Computed values

r²SCAN predicts that PtSiS (Pca2$_1$) has an average LO phonon energy of 45 meV.
r2SCAN+rVV10 gives PdPS (Pbcn) an RMS atomic displacement (S, a axis, 298 K) of 0.109 angstrom, an rms displacement of S along the b axis at 298 K of 0.073 angstrom and an rms displacement of S along c at 298 K of 0.072 angstrom.
r²SCAN gives LaNi (Cmcm) an a-axis resistivity at 300 K of 38 micro-ohm cm, a ρ$_b$(300 K) of 82 micro-ohm cm and a resistivity parallel to c at 300 K of 31 micro-ohm cm.
r2SCAN+U predicts that Ti$_3$O$_5$ (C2/m) has a shortest Ti–O bond length of 1.81 angstrom.
r2SCAN+rVV10 predicts that ordered Mg$_{0.125}$Cd$_{0.875}$Te (F-43m) (remark: without LO-TO splitting) has a highest optical phonon frequency at Γ of 251 cm^-1.
r2SCAN with spin–orbit coupling gives holes in Sn2SeS (Pmn21) (remark: The undoped crystal's own electrons and holes change the coefficient by 10 μV/K or more up to 10¹⁸ per cm³ at 900 K, and the second set's often at heavier doping and lower temperature too. Those values hang on the gap, and on giving electrons and holes the same relaxation time. r2SCAN usually makes a gap too narrow. HSE06 gives these bands a gap of 1.01 eV) a thermoelectric power at 900 K and a carrier density of 1e+18 cm⁻³ of 388 μV K⁻¹, a thermoelectric power at 900 K and a carrier density of 1e+19 cm⁻³ of 422 μV K⁻¹, a thermoelectric power at 900 K and a carrier density of 1e+20 cm⁻³ of 232 μV K⁻¹ and a thermoelectric power at 900 K and a carrier density of 1e+21 cm⁻³ of 88 μV K⁻¹.
PBEsol with spin–orbit coupling gives MoSi2-type Hf$_2$Cu a plasma frequency of 3.4 eV, a root-mean-square Fermi velocity of 0.42 ×10⁶ m/s, an electronic density of states N(E$_F$) for both spin directions of 0.46 per eV per atom, a λ$_e$-ph of 0.29, a λ$_{tr}$ of 0.31 and a phonon energy at which the cumulative transport electron-phonon coupling reaches half its total of 12 meV.
r2SCAN+rVV10 predicts that beta-CuI (P6$_3$mc) has a ΔH$_f$ of -0.2 eV atom⁻¹. Experimentally, CuI (F-43m) has a formation enthalpy of -67.8 kJ/mol (298.15 K).
r2SCAN+rVV10 predicts that ordered Rb$_{0.5}$K$_{0.5}$HgAs (P-3m1) (remark: may be too low, without LO-TO splitting) has a phonon cut-off frequency ν$_{max}$ of 200 cm^-1.
r²SCAN gives Ba$_3$Er$_2$Cu$_2$PtO$_{10}$ (C2/m) an averaged Ba self-IFC of 107 N/m, an averaged Er self-IFC of 233 N/m, an averaged Cu self-IFC of 204 N/m, an averaged Pt self-IFC of 716 N/m and an averaged O self-IFC of 167 N/m.
r²SCAN gives TmNiSb (F-43m) a static relative permittivity of 20.
r2SCAN and r2SCAN+rVV10 predicts that ordered ZrSe$_{1.5}$S$_{1.5}$ (Pm) (remark: signs depend on the cell's orientation) has an ionic Pockels tensor component r$_{11}$^ion of 0.46 pm/V, an ionic Pockels tensor component r$_{51}$^ion of -0.01 pm/V, an ionic Pockels tensor component r$_{13}$^ion of -0.12 pm/V, an ionic Pockels tensor component r$_{31}$^ion of 0.16 pm/V, an ionic Pockels tensor component r$_{33}$^ion of 0.45 pm/V and an ionic Pockels tensor component r$_{53}$^ion of 0.10 pm/V.
r²SCAN predicts that NiAs-type CrSe (P63/mmc) has a root-mean-square displacement of Cr along one axis at 298 K of 0.101 angstrom and a root-mean-square displacement of Se along one axis at 298 K of 0.096 angstrom.
r²SCAN gives TaW3 (Immm) a temperature derivative of thermal pressure in the a direction at 300 K of 3.9 MPa/K, a thermal pressure slope ∂P$_{th}$/∂T along b at 300 K of 4.0 MPa/K and a temperature derivative of thermal pressure in the c direction at 300 K of 3.7 MPa/K.
r²SCAN gives Cu2Cr3HfSe8 (R-3m) (at 600 K) a median mean free path Λ of thermal energy carriers of 60 nm, a median phonon group velocity (heat-carrying modes) of 2.1 km/s and a median lifetime of heat-carrying phonons of 21 ps.
r2SCAN+U gives Ca5Cr3O12Cl (P63) (at 300 K) a median mean free path Λ of thermal energy carriers of 7.3 nm, a median phonon group velocity (heat-carrying modes) of 2.6 km/s and a median lifetime of heat-carrying phonons of 2.9 ps.
r²SCAN gives B3 BeTe a square of the largest thickness-shear coupling factor k of 1.6 %, a largest thin-film piezoelectric coefficient e$_{31}$,f of 0.25 C/m² and a (e$_{31}$,f²/ε)_max of 0.9 GPa.
r²SCAN predicts that ordered Ge$_{0.5}$Si$_{0.5}$ (P-6m2) (calculated at 600 K) has a lattice thermal conductivity along the a axis of 42 W/m-K, a lattice thermal conductivity along [010] of 42 W/m-K and a κ$_L$ along c of 29 W/m-K.
r2SCAN with spin–orbit coupling gives conduction electrons in C$_4$H$_6$O$_6$Zn (P2$_1$/c) a thermoelectric power at 600 K and a carrier density of 1e+18 cm⁻³ of -741 μV K⁻¹, a thermoelectric power at 600 K and a carrier density of 1e+19 cm⁻³ of -542 μV K⁻¹, a thermoelectric power at 600 K and a carrier density of 1e+20 cm⁻³ of -343 μV K⁻¹ and a thermoelectric power at 600 K and a carrier density of 1e+21 cm⁻³ of -137 μV K⁻¹.
r²SCAN gives SrAl$_4$S$_7$ (Pmn2$_1$) an averaged Sr self-IFC of 32 N/m, an averaged Al self-IFC of 215 N/m and an averaged S self-IFC of 154 N/m.
r2SCAN+rVV10 gives C$_7$H$_6$CuN$_4$ (Cmcm) a phonon cut-off frequency ν$_{max}$ of 3229 cm^-1, an average phonon frequency of 1062 cm^-1, a Debye temperature from the mean lattice vibrational frequency of 2038 K, a maximum phonon gap of 1388 cm^-1, a vibrational energy at 0 K of 197.6 meV atom⁻¹ and a specific heat c$_v$ at 298 K of 0.807 J/(g K).
r²SCAN predicts that huntite-type NdAl3B4O12 has a static relative permittivity of 12.
r2SCAN+U predicts that Ni4TiGeO8 (F-43m) (at 600 K) has a phonon frequency at 50% of cumulative κ$_{lat}$ (grain size 100 nm) of 107 cm^-1 and a phonon frequency at 90% of cumulative κ$_{lat}$ (grain size 100 nm) of 227 cm^-1.
HSE06 with spin–orbit coupling gives conduction electrons in α-BiB$_3$O$_6$ a thermoelectric power at 900 K and a carrier density of 1e+18 cm⁻³ of -716 μV K⁻¹, a thermoelectric power at 900 K and a carrier density of 1e+19 cm⁻³ of -518 μV K⁻¹, a thermoelectric power at 900 K and a carrier density of 1e+20 cm⁻³ of -322 μV K⁻¹ and a thermoelectric power at 900 K and a carrier density of 1e+21 cm⁻³ of -148 μV K⁻¹.
r²SCAN gives pseudowollastonite-type BaGeO$_3$ an RMS atomic displacement (Ba, a axis, 298 K) of 0.093 angstrom, an rms displacement of Ba along the b axis at 298 K of 0.094 angstrom, an rms displacement of Ba along c at 298 K of 0.089 angstrom, an RMS atomic displacement (Ge, a axis, 298 K) of 0.085 angstrom, an rms displacement of Ge along the b axis at 298 K of 0.086 angstrom and an rms displacement of Ge along c at 298 K of 0.077 angstrom.
r²SCAN gives CuInAl$_4$S$_8$ (R3m) (calculated at 600 K) a lattice thermal conductivity along the a axis of 2.3 W/m-K, a lattice thermal conductivity along [010] of 2.3 W/m-K and a κ$_L$ along c of 2.7 W/m-K.
r²SCAN predicts that BeS (P6$_3$mc) has an ordinary refractive index of 2.223 and a refractive index n$_c$ (E ∥ c) of 2.227.
r²SCAN gives Rb$_2$Hf$_3$OF$_{12}$ (R-3m) a root-mean-square displacement of Rb along one axis at 0 K of 0.053 angstrom, a root-mean-square displacement of Hf along one axis at 0 K of 0.028 angstrom, a root-mean-square displacement of O along one axis at 0 K of 0.051 angstrom and a root-mean-square displacement of F along one axis at 0 K of 0.061 angstrom.
r2SCAN with spin–orbit coupling gives electrons in Ti3O5(OH)2 (C2/m) a thermoelectric power at 900 K and a carrier density of 1e+18 cm⁻³ of -777 μV K⁻¹, a thermoelectric power at 900 K and a carrier density of 1e+19 cm⁻³ of -579 μV K⁻¹, a thermoelectric power at 900 K and a carrier density of 1e+20 cm⁻³ of -381 μV K⁻¹ and a thermoelectric power at 900 K and a carrier density of 1e+21 cm⁻³ of -183 μV K⁻¹.
r2SCAN with spin–orbit coupling predicts that ordered Mg$_{0.125}$Zn$_{0.875}$O (P3m1) has an intrinsic S$_{aa}$(900 K) of -675 μV K⁻¹ and a Seebeck coefficient along c at zero doping and T = 900 K of -719 μV K⁻¹.
r2SCAN with spin–orbit coupling gives electrons in Ca2TiSnSi2O10 (P-1) (remark: The electrons are so heavy that they may hop rather than move in bands, which the calculation assumes) a thermoelectric power at 600 K and a carrier density of 1e+18 cm⁻³ of -778 μV K⁻¹, a thermoelectric power at 600 K and a carrier density of 1e+19 cm⁻³ of -579 μV K⁻¹, a thermoelectric power at 600 K and a carrier density of 1e+20 cm⁻³ of -380 μV K⁻¹ and a thermoelectric power at 600 K and a carrier density of 1e+21 cm⁻³ of -174 μV K⁻¹.
r2SCAN with spin–orbit coupling predicts that p-type conduction in K$_3$(CO$_3$)F (R-3c) (remark: The holes are so heavy that they may hop rather than move in bands, which the calculation assumes) has a thermoelectric power at 300 K and a carrier density of 1e+18 cm⁻³ of 710 μV K⁻¹, a thermoelectric power at 300 K and a carrier density of 1e+19 cm⁻³ of 511 μV K⁻¹, a thermoelectric power at 300 K and a carrier density of 1e+20 cm⁻³ of 314 μV K⁻¹ and a thermoelectric power at 300 K and a carrier density of 1e+21 cm⁻³ of 126 μV K⁻¹.